Calculated properties

Task: estimate the PBEsol ΔSCF on r²SCAN+rVV10 geometries result for an O atom (bonded to C and Si, and to Ti of the surface; O-C 1.41 Å, O-Si 1.83 Å, O-surface Ti 2.07 Å; one of 2 alike) of intact adsorbed Si(nPr)(OMe)3 on bare TiN (100) substrate (surface coverage 0.56 nm⁻²) (remark: not checked against measurements; the hole is probably overscreened in this small cell).
Answer: core-level O 1s binding-energy shift (relative to O bonded to C and Si in gaseous Si(nPr)(OMe)3, after adding the adsorbate-free surface's work function) -2.28 eV

Q: What does HSE06 ΔSCF on r²SCAN+rVV10 geometries give for an O atom (bonded to Ru) of intact adsorbed RuO4 on bare hexagonal La2O3(0001) (coverage 0.83 per nm²) (remark: not checked against measurements; a little less sure, as it converged slowly)?
A: The O 1s core-level shift (CLS) from the line of O bound to Ru in gas-phase RuO₄ is -4.12 eV.

Q: What does HSE06 ΔSCF give for an O atom (bonded to 1 Si at 1.60 Å and 1 Al at 1.74 Å with an angle of 134°; 2.5 Å from the defect's centre; 1.2 Å into the amorphous SiO2 from the interface) at an O vacancy with added H (charge +1; 1.1 Å into the amorphous Al2O3 from the interface) in a stack of non-crystalline Al₂O₃ layer over a non-crystalline SiO₂ underlayer (remark: atoms' shifts narrowly missed their lab check; one small model of the interface)?
A: The ΔBE (O 1s, same atom, with defect minus without) is 0.73 eV.

Q: What does r²SCAN ΔSCF give for an O atom (of a hydroxyl; neighbours Ga at 1.88 Å (which has 4 O), In at 2.14 Å (4 O); H at 0.967 Å; 0.97 Å from the defect) at two interstitial H from a split H2 (charge 0; as one H on metal and a hydroxyl; the metals nearest to either H are Zn at 1.9 Å, In at 1.9 Å, Ga at 2.4 Å, In at 2.5 Å and Zn at 3.2 Å) in InGaZnO₄ (amorphous, low density, 4.75 g/cm³) (remark: a learned potential made the glass)?
A: The O 1s BE shift vs. mean O BE of the defect-free film is 2.79 eV.

Q: What does HSE06 ΔSCF on r²SCAN geometries give for an O atom (neighbours Zn at 1.95 Å (which has 5 O), In at 2.10 Å (6 O), In at 2.22 Å (5 O), In at 2.35 Å (6 O); 2.48 Å from the defect) at interstitial H (charge -1; as H on metal; nearest metals In at 1.9 Å, In at 2.0 Å, Ga at 3.0 Å, Ga at 3.2 Å and In at 3.4 Å) in amorphous multicomponent oxide with In, Ga and Zn cations in a mole ratio of 2:3:1 (remark: not checked against measurements; a learned potential made the glass; the structure isn't a minimum in HSE06; usually not the lowest form at this charge; without the cell's charged background, about 0.2 eV higher per unit of positive charge)?
A: The O 1s BE shift vs. mean O BE of the defect-free film is -0.53 eV.

Task: estimate the HSE06 ΔSCF on r²SCAN geometries result for interstitial Co in monoclinic HfO2 in P21/c (charge -1, atom: O with 4 Hf at 2.09 to 2.35 Å, 2.9 Å from the defect) (remark: such values missed their lab check).
Answer: O 1s binding energy shift with respect to the corresponding site in the pristine bulk -0.75 eV and O 1s BE shift referenced to the mean over O sites in the pristine host -0.49 eV

Q: What does PBEsol ΔSCF on HSE06 geometries give for an O atom (bonded to 1 H at 0.99 Å, 1 Zn at 2.13 Å, 1 Hf at 2.20 Å and 1 In at 2.37 Å; bonded to the added H; 0.6 Å into the amorphous In3GaZn2O8 from the interface) at an O vacancy with added H (charge +3; 1.1 Å into the amorphous In3GaZn2O8 from the interface) in a stack of amorphous HfO2 on amorphous In3GaZn2O8 (remark: atoms' shifts narrowly missed their lab check; one small model of the interface; includes a wider rearrangement of the stack; atoms move off their sites; the passivant doesn't stay bonded at the defect)?
A: The O 1s CLS vs. mean BE inside defect-free a-In₃GaZn₂O₈ is 1.70 eV, the O 1s ΔBE (initial-state part, ref. mean BE inside a-In₃GaZn₂O₈ without the defect) is 1.23 eV and the screening contribution to the O 1s binding-energy shift with respect to the average inside the a-In₃GaZn₂O₈ without the defect is 0.47 eV.

Task: estimate the PBEsol ΔSCF on r²SCAN+rVV10 geometries result for an O atom (in CHO2; bonded to C, and to 3 Ti of the surface; one of 2 alike) of reacted HCOOH (split into CHO2 (on Ti) and H (on Ti)) on bare Ti(0001) (coverage 0.84 per nm²) (remark: not checked against measurements; other products may be lower).
Answer: O 1s BE shift (after adding the work function of the surface without adsorbates, reference: O attached to C in HCOOH vapor) -2.13 eV

Q: What does r²SCAN ΔSCF on HSE06 geometries give for an O atom (bonded to 1 H at 0.97 Å and 2 Al at 1.81 to 1.89 Å; bonded to the added H; 3.1 Å into the amorphous Al2O3 from the interface at the Ga face (0001) of GaN) at an O vacancy with added H (charge +3; 2.7 Å into the amorphous Al2O3 from the interface at the Ga face (0001) of GaN) in a stack of GaN(0001) with an overlayer of Al₂O₃ (remark: atoms' shifts narrowly missed their lab check; one small model of the interface; the glass has partly ordered; includes a wider rearrangement of the stack; atoms move off their sites; the passivant doesn't stay bonded at the defect)?
A: The O 1s CLS vs. mean BE inside defect-free a-Al₂O₃ is 3.26 eV.

Q: What does r²SCAN ΔSCF give for an O atom (of a hydroxyl; neighbours Zn at 2.07 Å (which has 4 O), In at 2.15 Å (5 O), In at 2.35 Å (6 O); H at 0.995 Å; 0.99 Å from the defect) at an O vacancy holding two H (charge +2; as one H on metal and a hydroxyl; the missing O was bonded to 2 In and 2 Zn; nearest metals Zn at 1.8 Å, In at 2.4 Å, In at 2.4 Å, Zn at 2.8 Å and Zn at 3.6 Å) in amorphous In-Zn oxide (In:Zn = 1:5) (remark: a learned potential made the glass; without the cell's charged background, about 0.2 eV higher per unit of positive charge)?
A: The O 1s BE shift vs. mean O BE of the defect-free film is 1.94 eV.

Task: estimate the HSE06 ΔSCF on r²SCAN geometries result for an O atom (neighbours Zn at 2.04 Å (which has 5 O), In at 2.07 Å (4 O), In at 2.12 Å (5 O), Zn at 2.14 Å (5 O); 2.73 Å from the defect) at an O vacancy (charge 0; the missing O was bonded to 2 In and 1 Zn; nearest metals In at 1.7 Å, In at 2.2 Å, Zn at 2.4 Å, In at 3.0 Å and In at 3.1 Å) in amorphous multicomponent oxide with In, Ga and Zn cations in a mole ratio of 2:1:3 (remark: not checked against measurements; a learned potential made the glass).
Answer: O 1s BE shift vs. mean O BE of the defect-free film -0.15 eV

Task: estimate the r²SCAN ΔSCF on r²SCAN+rVV10 geometries result for an O atom (bonded to 3 Ta of the surface; one of 3 alike) of reacted RuO4 (split into ORu (on Ta) and 3 × O (on Ta)) on bare Ta(110) surface (surface coverage 0.81 nm⁻²) (remark: not checked against measurements; other products may be lower).
Answer: O 1s BE shift (after adding the work function of the surface without adsorbates, reference: O attached to Ru in RuO₄ vapor) -3.89 eV, O 1s BE shift, initial-state part (adsorbate-free surface WF added, reference: O bonded to Ru in gas-phase RuO₄) -1.12 eV and O 1s BE shift due to final-state effects, referenced to O bound to Ru in RuO₄ vapor (WF of the adsorbate-free surface added to the BE) -2.77 eV

Task: estimate the r²SCAN ΔSCF result for an O atom (bonded to 3 Hf at 2.01 to 2.16 Å; 2.7 Å from the defect's centre; 4.1 Å into the monoclinic HfO2(010) from the electrode's outer plane) at H on O's site (2.0 Å into the monoclinic HfO2(010) from the electrode's outer plane) in a stack of TiN(001)/monoclinic HfO₂(010)/TiN(001) capacitor with excess oxygen (3.7 atoms/nm²) (remark: atoms' shifts narrowly missed their lab check; one small model of the interface; the shift's zero is unsure by a few tenths of an eV).
Answer: O 1s BE shift (zero at the mean line of defect-free monoclinic HfO₂(010), 3–5.5 Å from the metal) -0.09 eV

Task: estimate the HSE06 ΔSCF result for an O atom (bonded to 1 C at 1.44 Å and 1 Al at 1.75 Å with an angle of 138°; 2.4 Å from the defect's centre; 0.5 Å into the amorphous Al2O3 from the interface at the C face (000-1) of 4H-SiC) at an O vacancy (charge -1; spin moment 1 μB; 1.8 Å into the amorphous Al2O3 from the interface at the C face (000-1) of 4H-SiC) in a stack of Al₂O₃/4H-SiC(0001) interface (remark: atoms' shifts narrowly missed their lab check; one small model of the interface; the mean of any spin-split line).
Answer: O 1s CLS vs. mean BE inside defect-free a-Al₂O₃ -0.83 eV

Task: estimate the PBEsol ΔSCF on r²SCAN geometries result for an O atom (bonded to 3 Ti at 2.18 to 2.19 Å and 2 Zr at 2.27 to 2.36 Å; 2.9 Å from the defect's centre; 1.3 Å outside the electrode's outer plane that the polarization points away from) at H on O's site (1.2 Å outside the electrode's outer plane that the polarization points away from) in a stack of TiN(111)–orthorhombic Hf₀.₅Zr₀.₅O₂–TiN(111) sandwich structure with its oxygen content raised by 5.6 atoms/nm² (remark: atoms' shifts narrowly missed their lab check; one small model of the interface; the oxide has a head-to-head domain wall; the shift's zero is unsure by a few tenths of an eV).
Answer: O 1s core-level shift from the average 3–5.5 Å-from-metal line of undefected orthorhombic Hf₀.₅Zr₀.₅O₂ -0.28 eV, initial-state part of the O 1s shift (relative to the mean line 3 to 5.5 Å from the metal in the orthorhombic Hf0.5Zr0.5O2 without the defect) 0.29 eV and final-state (screening) part of the O 1s shift (relative to the mean line 3 to 5.5 Å from the metal in the orthorhombic Hf0.5Zr0.5O2 without the defect) -0.57 eV

Q: What does LAK ΔSCF on r²SCAN geometries give for an O atom (neighbours In at 2.03 Å (which has 4 O), Zn at 2.05 Å (5 O), In at 2.09 Å (4 O); 2.8 Å from the defect) at an O vacancy holding one H (charge +1; as H on metal; the missing O was bonded to 4 In; nearest metals In at 2.1 Å, In at 2.3 Å, In at 2.5 Å, In at 2.6 Å and Ga at 3.3 Å) in amorphous multicomponent oxide with In, Ga and Zn cations in a mole ratio of 4:1:1 (remark: not checked against measurements; a learned potential made the glass; without the cell's charged background, about 0.2 eV higher per unit of positive charge)?
A: The O 1s BE shift vs. mean O BE of the defect-free film is 0.27 eV.

Task: estimate the HSE06 ΔSCF result for an O atom (bonded to 2 Si at 1.64 Å with an angle of 149°; 1.6 Å from the defect's centre; at the Si/SiO2 interface at the channel's lower face) at a Si dangling bond (backed by two Si and one O) (charge 0; spin moment 1 μB; 0.5 Å into the Si from the Si/SiO2 interface at the channel's lower face) in a stack of Si(001)/SiO₂/Hf₀.₅Zr₀.₅O₂ stack (remark: atoms' shifts narrowly missed their lab check; one small model of the interface; the mean of any spin-split line).
Answer: E_B(O 1s) − mean E_B(O 1s, interior of defect-free a-SiO₂ on the upper channel face) -1.29 eV

Q: What does r²SCAN ΔSCF on HSE06 geometries give for an O atom (bonded to 3 Hf at 2.02 to 2.29 Å; 2.1 Å from the defect's centre; 5.6 Å into the amorphous HfO2 from the other interface) at an O vacancy (charge +2; 5.8 Å into the amorphous HfO2 from the interface) in a stack of amorphous HfO2 on amorphous InGa3Zn2O8 (remark: atoms' shifts narrowly missed their lab check; one small model of the interface)?
A: The O 1s CLS vs. mean BE inside defect-free a-HfO₂ is 0.47 eV.

Task: estimate the HSE06 ΔSCF result for an O atom (bonded to 3 Ge at 1.84 to 2.00 Å; 5.1 Å from the defect's centre; 1.9 Å into the amorphous GeO2 from the interface) at an O vacancy (charge 0; 4.9 Å into the amorphous GeO2 from the interface) in a stack of GeO₂/Ge(001) interface (remark: atoms' shifts narrowly missed their lab check; one small model of the interface; atoms move off their sites; not converged with the cell's size).
Answer: O 1s CLS vs. mean BE inside defect-free a-GeO₂ 0.91 eV

Q: What does HSE06 ΔSCF on r²SCAN+rVV10 geometries give for an O atom (bonded to H and C; donating an H bond to S) of intact adsorbed acetic acid on bare zinc-blende ZnS(110) (surface coverage 0.82 nm⁻²) (remark: not checked against measurements)?
A: The ΔBE(O 1s) vs. O bonded to H and C in AcOH(g) is -0.71 eV.

Q: What does HSE06 ΔSCF on r²SCAN geometries give for an O atom (neighbours Zn at 1.99 Å (which has 5 O), Zn at 2.01 Å (4 O), Zn at 2.07 Å (4 O), In at 2.09 Å (6 O); 2.42 Å from the defect) at interstitial H (charge -1; as H on metal; nearest metals Zn at 1.6 Å, In at 1.9 Å, Zn at 2.7 Å, Zn at 3.0 Å and Zn at 3.1 Å) in amorphous In-Zn-O with In:Zn = 1:3 (remark: not checked against measurements; a learned potential made the glass; usually not the lowest form at this charge; without the cell's charged background, about 0.2 eV higher per unit of positive charge)?
A: The O 1s BE shift vs. mean O BE of the defect-free film is -0.73 eV.

Task: estimate the HSE06 ΔSCF on r²SCAN geometries result for the O atom (of those within 4 Å) whose 1s level changes most at an O vacancy holding one H (charge +1) in amorphous In-Ga-O with In:Ga = 3:1 (remark: not checked against measurements; a learned potential made the glass; without the cell's charged background, about 0.2 eV higher per unit of positive charge; some sites aren't minima in HSE06; some sites include a lasting rearrangement of the glass).
Answer: O 1s ⟨ΔE_b⟩ over the 7 sites with bonds to 4 In (zero at the mean O binding energy of the film without defects) 0.09 eV

Task: estimate the r²SCAN ΔSCF on r²SCAN+rVV10 geometries result for an O atom (in NO2; bonded to N, and to Cu of the surface; one of 2 alike) of reacted HNO3 (split into NO2 (on Cu) and OH (on Cu)) on bare Cu(111) surface (surface coverage 1.14 nm⁻²) (remark: not checked against measurements; other products may be lower).
Answer: O 1s BE shift (after adding the work function of the surface without adsorbates, reference: O attached to N in HNO₃ vapor) -4.15 eV, O 1s BE shift, initial-state part (adsorbate-free surface WF added, reference: O bonded to N in gas-phase HNO₃) -0.15 eV and O 1s BE shift due to final-state effects, referenced to O bound to N in HNO₃ vapor (WF of the adsorbate-free surface added to the BE) -4.00 eV

Task: estimate the HSE06 ΔSCF on r²SCAN geometries result for an O atom (of a hydroxyl; neighbours Ga at 1.97 Å (which has 4 O), Ga at 1.98 Å (5 O), In at 2.42 Å (6 O); H at 0.998 Å; 1.0 Å from the defect) at interstitial H (charge -1; as a hydroxyl; nearest metals Ga at 2.3 Å, Ga at 2.5 Å, Ga at 2.5 Å, Ga at 2.6 Å and In at 3.0 Å) in amorphous In-Ga-O with In:Ga = 1:2 (remark: a learned potential made the glass; metals trap two of the electrons, and in HSE06 such forms are almost never as stable as charge +1; includes a lasting rearrangement of the glass; without the cell's charged background, about 0.2 eV higher per unit of positive charge).
Answer: O 1s BE shift vs. mean O BE of the defect-free film 2.16 eV